r2SCAN+rVV10 gives tetragonal Ca₄P₂O(001) with a cubic LiCl(100) overlayer a work per unit area to separate the interface into two free surfaces of 0.465 J m⁻², a smallest cross-interface atomic separation of 2.53 Å and a potential step due to the interface dipole of 0.463 eV.
r2SCAN+rVV10 predicts that Fm-3m TiC(100) on Fm-3m Ni(100) has a work per unit area to separate the interface into two free surfaces of 3.57 J m⁻², a smallest cross-interface atomic separation of 1.97 Å and a work function difference (TiC minus Ni) of -0.426 eV.
r2SCAN+rVV10 gives orthorhombic ScAlN₂(100) [wurtzite (11-20)] with a tetragonal SnO₂(101) overlayer, lattice match 3 a work per unit area to separate the interface into two free surfaces of 3.22 J m⁻², a smallest cross-interface atomic separation of 1.78 Å and a potential step due to the interface dipole of 0.922 eV.
r2SCAN+rVV10 gives tetragonal Cu₂ZnGeS₄(110) with a monoclinic HfSe₃(001) overlayer a work per unit area to separate the interface into two free surfaces of 0.319 J m⁻², a smallest cross-interface atomic separation of 2.41 Å and a potential step due to the interface dipole of -0.444 eV.
r2SCAN+rVV10 gives tetragonal CaHCl(001) with a cubic LaBi(100) overlayer (remark: this method failed a lab check: work of separation) a work per unit area to separate the interface into two free surfaces of 0.263 J m⁻².
r2SCAN+rVV10 gives cubic ZnS(110) with an orthorhombic ScGe₂(021) overlayer, lattice match 2 (remark: this method failed a lab check: work of separation) a work per unit area to separate the interface into two free surfaces of 0.980 J m⁻².
r2SCAN+rVV10 gives cubic BaZrO₃(100) with a cubic HoTe(100) overlayer (remark: this method failed a lab check: work of separation) a work per unit area to separate the interface into two free surfaces of 0.907 J m⁻².
r2SCAN+rVV10 predicts that tetragonal ZnP₂(001) with a hexagonal AlN(101̄0) overlayer has a work per unit area to separate the interface into two free surfaces of 1.74 J m⁻², a smallest cross-interface atomic separation of 1.97 Å and a potential step due to the interface dipole of -0.232 eV.
r2SCAN+rVV10 predicts that monoclinic HfO₂(111̄) with a cubic RhSi(100) overlayer (remark: this method failed a lab check: work of separation) has a work per unit area to separate the interface into two free surfaces of 1.17 J m⁻².
r2SCAN+rVV10 predicts that SiC(110) (F4̄3m) with an orthorhombic La₂TiO₅(001) overlayer has a work per unit area to separate the interface into two free surfaces of 2.20 J m⁻², a smallest cross-interface atomic separation of 1.64 Å and a potential step due to the interface dipole of -2.75 eV.
r2SCAN+rVV10 predicts that orthorhombic GeSe(100) with a hexagonal BeO(101̄0) overlayer has a work per unit area to separate the interface into two free surfaces of 0.419 J m⁻², a smallest cross-interface atomic separation of 2.82 Å and a potential step due to the interface dipole of 0.150 eV.
r2SCAN+rVV10 gives F-43m CdS(110) on P-3m1 Ba3MgNb2O9(11-20) a work per unit area to separate the interface into two free surfaces of 0.930 J m⁻², a smallest cross-interface atomic separation of 2.22 Å and a potential step due to the interface dipole of 0.943 eV.
r2SCAN+rVV10 gives hexagonal WSe₂(0001) with a hexagonal GaS(0001) overlayer a work per unit area to separate the interface into two free surfaces of 0.251 J m⁻², a smallest cross-interface atomic separation of 3.54 Å and a potential step due to the interface dipole of -0.00931 eV.
r2SCAN+rVV10 gives orthorhombic CsS(010) with a cubic SrO(100) overlayer, lattice match 2 a work per unit area to separate the interface into two free surfaces of 0.303 J m⁻², a smallest cross-interface atomic separation of 2.72 Å and a potential step due to the interface dipole of -0.220 eV.
r2SCAN+rVV10 gives Pca21 HfO2(100) on P-3m1 SrZn2P2(0001) a work per unit area to separate the interface into two free surfaces of 0.699 J m⁻², a smallest cross-interface atomic separation of 2.03 Å and a potential step due to the interface dipole of -0.584 eV.
r2SCAN+rVV10 gives rhombohedral Sr₃V₂O₈(011̄5) with a tetragonal CuInSe₂(103) overlayer a work per unit area to separate the interface into two free surfaces of 0.937 J m⁻², a smallest cross-interface atomic separation of 2.18 Å and a potential step due to the interface dipole of 1.37 eV.
r2SCAN+rVV10 gives R3m BaTiO3(11-20) on P213 ZrOS(110) a work per unit area to separate the interface into two free surfaces of 1.56 J m⁻², a smallest cross-interface atomic separation of 2.08 Å and a potential step due to the interface dipole of -2.00 eV.
r2SCAN+rVV10 predicts that Fd-3m MgAl2O4(111) on R-3 MnTiO3(01-12) has a work per unit area to separate the interface into two free surfaces of 2.54 J m⁻², a smallest cross-interface atomic separation of 1.88 Å and a potential step due to the interface dipole of -2.23 eV.
r2SCAN+rVV10 gives hexagonal Hf₂S(0001) with a cubic Yb(111) overlayer a work per unit area to separate the interface into two free surfaces of 2.97 J m⁻², a smallest cross-interface atomic separation of 2.60 Å and a work function difference (Yb minus Hf₂S) of -3.28 eV.
r2SCAN+rVV10 gives tetragonal MoSi₂(001) with a cubic NbN(100) overlayer a work per unit area to separate the interface into two free surfaces of 3.39 J m⁻², a smallest cross-interface atomic separation of 1.79 Å and a work function difference (NbN minus MoSi₂) of -1.37 eV.
r2SCAN+rVV10 gives rhombohedral La₂GeI₂(0001) with a hexagonal GaN(112̄0) overlayer a work per unit area to separate the interface into two free surfaces of 0.302 J m⁻², a smallest cross-interface atomic separation of 3.20 Å and a potential step due to the interface dipole of 0.589 eV.
r2SCAN+rVV10 predicts that Fm-3m Al(110) on Pmmn RuB2(110) has a work per unit area to separate the interface into two free surfaces of 2.72 J m⁻², a smallest cross-interface atomic separation of 2.32 Å and a work function difference (Al minus RuB₂) of -1.30 eV.
r2SCAN+rVV10 gives rhombohedral KTbS₂(0001) with a cubic LiCl(100) overlayer a work per unit area to separate the interface into two free surfaces of 0.164 J m⁻², a smallest cross-interface atomic separation of 3.13 Å and a potential step due to the interface dipole of 0.713 eV.
r2SCAN+rVV10 gives Re(0001) on Ta-ended TaN(10−11) (tungsten carbide structure) a reversible work per unit area to separate the interface into two free surfaces of 4.60 J m⁻², a work of adhesion Wad (at most 2γ_metal) of 4.60 J m⁻², a contact angle (CA) of 64.2 deg and an interface distance d_int of 2.35 Å.
r2SCAN+rVV10 predicts that Pm-3m KZnF3(110) on I41/amd TaBO4(100) has a work per unit area to separate the interface into two free surfaces of 1.53 J m⁻², a smallest cross-interface atomic separation of 2.02 Å and a potential step due to the interface dipole of -0.439 eV.
r2SCAN+rVV10 gives the Fe(110)/Nb₂O₅(110) interface (remark: this method failed a lab check: a work of adhesion's change between two substrates) a reversible work per unit area to separate the interface into two free surfaces of 1.62 J m⁻², a work of adhesion Wad (at most 2γ_metal) of 1.62 J m⁻² and a contact angle (CA) of 115 deg.
r2SCAN+rVV10 gives cubic HfN(100) with a W(100) (Im3̄m) overlayer a work per unit area to separate the interface into two free surfaces of 6.60 J m⁻², a smallest cross-interface atomic separation of 2.17 Å and a work function difference (W minus HfN) of 2.02 eV.
r2SCAN+rVV10 gives tetragonal SnO₂(101) with an orthorhombic Ag₃Sn(001) overlayer (remark: this method failed a lab check: work of separation) a work per unit area to separate the interface into two free surfaces of 1.18 J m⁻².
r2SCAN+rVV10 gives W(100) (Im3̄m) with a cubic Pt(100) overlayer, lattice match 2 a work per unit area to separate the interface into two free surfaces of 5.90 J m⁻², a smallest cross-interface atomic separation of 2.46 Å and a work function difference (Pt minus W) of 1.36 eV.
r2SCAN+rVV10 gives Pm-3n W(110) on Pm-3m KTaO3(110) (remark: this method failed a lab check: work of separation) a work per unit area to separate the interface into two free surfaces of 1.92 J m⁻².
r2SCAN+rVV10 gives P42/nmc ZrO2(100) on P42/mnm MgF2(110) a work per unit area to separate the interface into two free surfaces of 0.934 J m⁻², a smallest cross-interface atomic separation of 2.04 Å and a potential step due to the interface dipole of -1.14 eV.
r2SCAN+rVV10 predicts that orthorhombic BaTiO₃(100) with a tetragonal NdOCl(001) overlayer has a work per unit area to separate the interface into two free surfaces of 0.669 J m⁻², a smallest cross-interface atomic separation of 2.63 Å and a potential step due to the interface dipole of -0.757 eV.